Calculated properties

DFT (PBEsol) predicts that Vac_{F}× in RaSnF6 (R-3) (24-site supercell, all Δμ = 0 relative to the elemental phases) has a defect formation energy of 4.5 eV.
optB88-vdW gives a neutral Au vacancy (next to 8 Au, 1 Ba and 5 Pd) in BaPd5Au7 (C2) (26-atom cell, from the pure elements) (remark: doubtful: it includes the strain energy of another functional's geometry) a defect formation energy of 0.7 eV.
MACE-MPA-0 (machine-learned potential) gives Vac_{Te}× (site 3 of 3) in Hf2NbS3Te3 (P3m1) (36-site supercell, all Δμ = 0 relative to the elemental phases) (remark: doubtful: it includes the strain energy of another functional's geometry) a defect formation energy of 1.8 eV.
r²SCAN+D3(BJ) gives a neutral N interstitial in YPt2Al3 (P-3m1) (54-atom cell, from the pure elements) (remark: doubtful: it includes the strain energy of another functional's geometry) a defect formation energy of -1.4 eV.
r²SCAN+rVV10 gives Vac_{S}× (site 3 of 4) in W2S2SeTe (P3m1) (36-site supercell, all Δμ = 0 relative to the elemental phases) a defect formation energy of 4.0 eV.
MS1 gives C_{i}× in TaWMo2N4 (C2) (24-site supercell, all Δμ = 0 relative to the elemental phases) (remark: doubtful: it includes the strain energy of another functional's geometry) a defect formation energy of 3.6 eV.
r²SCAN+SOC predicts that Au_{Ag}× (next to 7 Ag, 2 Au and 2 Sn) in Au3Ag7Sn (P3m1) (33-site supercell, all Δμ = 0 relative to the elemental phases) (remark: doubtful: it includes the strain energy of another functional's geometry) has a defect formation energy of -0.2 eV.
DFT (PBEsol) predicts that a neutral Mn interstitial in Na2MnSiO4 (Pc) (32-atom cell, from the pure elements) has a defect formation energy of 4.9 eV.
DFT (PBEsol) gives Vac_{Hg}× in CdHgZn2Se4 (P-42m) (32-site supercell, all Δμ = 0 relative to the elemental phases) a defect formation energy of 2.2 eV.
hybrid DFT (HSE06) predicts that Vac_{O}× in YTaN2O (Pmc21) (40-site supercell, all Δμ = 0 relative to the elemental phases) (remark: doubtful: it includes the strain energy of another functional's geometry) has a defect formation energy of 5.4 eV.
PET-OMAD-S (machine-learned potential) predicts that N_{i}× in Mg3Ir2PtIn3 (P-62m) (27-site supercell, all Δμ = 0 relative to the elemental phases) has a defect formation energy of 1.2 eV.
DFT (PBEsol) gives a neutral In-on-Ca antisite in Ca6InO8 (Fm-3m) (30-atom cell, from the pure elements) a defect formation energy of 1.3 eV.
vdW-DF-C09 predicts that a neutral Zr vacancy (6-fold site) in Zr5TaGe4 (P4/m) (30-atom cell, from the pure elements) (remark: doubtful: it includes the strain energy of another functional's geometry) has a defect formation energy of 4.0 eV.
HSE06+D3(BJ) gives a neutral Nb-on-Mo antisite in NbWMoS6 (P3m1) (36-atom cell, from the pure elements) (remark: doubtful: it includes the strain energy of another functional's geometry) a defect formation energy of -0.8 eV.
DFT (LDA) gives a neutral Ca interstitial in Rb2CaCdF6 (Fm-3m) (40-atom cell, from the pure elements) a defect formation energy of 3.0 eV.
MACE-MPA-0 (machine-learned potential) gives a neutral Pb vacancy in PbCdSe2 (R3m) (28-atom cell, from the pure elements) (remark: doubtful: it includes the strain energy of another functional's geometry) a defect formation energy of 1.2 eV.
DFT (LDA) predicts that Vac_{Ta}× in HfTa2Si2 (P4/mbm) (30-site supercell, all Δμ = 0 relative to the elemental phases) (remark: doubtful: it includes the strain energy of another functional's geometry) has a defect formation energy of 3.1 eV.
rev-vdW-DF2 gives Pt_{Se}× (site 3 of 6) in TiPt4S4Se6 (P3m1) (45-site supercell, all Δμ = 0 relative to the elemental phases) a defect formation energy of 0.8 eV.
hybrid DFT (HSE06) predicts that C_{i}× in NiCu11Sn4 (Pmm2) (32-site supercell, all Δμ = 0 relative to the elemental phases) (remark: doubtful: it includes the strain energy of another functional's geometry) has a defect formation energy of 3.3 eV.
SevenNet-0 (machine-learned potential) predicts that In_{Ga}× (site 2 of 3) in In4Ga3AlSb8 (Cm) (32-site supercell, all Δμ = 0 relative to the elemental phases) has a defect formation energy of 0.1 eV.
PET-MAD-S 1.6 (machine-learned potential) gives Pt_{Ir}× in Ir2Co2PtAl5 (C2/m) (30-site supercell, all Δμ = 0 relative to the elemental phases) (remark: doubtful: it relaxed to a cell whose proportions differ from the given one's by over 8%) a defect formation energy of 0.2 eV.
MACE-MPA-0 (machine-learned potential) predicts that Vac_{Pt}× (site 2 of 4) in Y2TaPt9 (P4/mmm) (24-site supercell, all Δμ = 0 relative to the elemental phases) has a defect formation energy of 1.4 eV.
hybrid DFT (HSE06) gives Va_{V}× (site 1 of 2) in VHfTaC3 (P3m1) (48-site supercell, all Δμ = 0 relative to the elemental phases) (remark: doubtful: it includes the strain energy of another functional's geometry) a defect formation energy of 5.9 eV.
hybrid DFT (HSE06) predicts that Vac_{Rb}× (site 1 of 3) in CsRb3Cd2Sn2 (Pm) (32-site supercell, all Δμ = 0 relative to the elemental phases) (remark: doubtful: it includes the strain energy of another functional's geometry) has a defect formation energy of 1.1 eV.
DFT (r2SCAN) predicts that Nb_{Zr}× (site 4 of 4) in Zr4TiNbN6 (P3m1) (48-site supercell, all Δμ = 0 relative to the elemental phases) (remark: doubtful: the cells may differ in a second way, such as a distortion that only some of them made, so their differences needn't come from the stated change) has a defect formation energy of 1.4 eV.
DFT (r2SCAN) predicts that Vac_{As}× in Sc3As2Te (I4/mmm) (30-site supercell, all Δμ = 0 relative to the elemental phases) has a defect formation energy of 3.8 eV.
DFT (LDA) predicts that Vac_{Ir}× (12-fold site) in Y2Ir5P2 (P4/mmm) (36-site supercell, all Δμ = 0 relative to the elemental phases) (remark: doubtful: it includes the strain energy of another functional's geometry) has a defect formation energy of 2.1 eV.
DFT (PBEsol) predicts that Sr_{i}× in SrPb2F6 (Immm) (36-site supercell, all Δμ = 0 relative to the elemental phases) has a defect formation energy of -0.8 eV.
DFT (r2SCAN) predicts that Al_{i}× in In3AlPAs3 (Pm) (32-site supercell, all Δμ = 0 relative to the elemental phases) has a defect formation energy of 3.3 eV.
LAK predicts that Vac_{Ge}× (site 2 of 2) in LuGe2TaO8 (I-4) (24-site supercell, all Δμ = 0 relative to the elemental phases) (remark: doubtful: it includes the strain energy of another functional's geometry) has a defect formation energy of 10.8 eV.
DFT (r2SCAN) gives H_{i}× in MnTi2O4 (I41/amd) (28-site supercell, all Δμ = 0 relative to the elemental phases) (remark: doubtful: it includes the strain energy of another functional's geometry) a defect formation energy of 0.6 eV.
N12 predicts that Nb_{V}× (site 2 of 4) in NbVCo2Ge2 (Pm) (48-site supercell, all Δμ = 0 relative to the elemental phases) (remark: doubtful: it includes the strain energy of another functional's geometry) has a defect formation energy of -0.4 eV.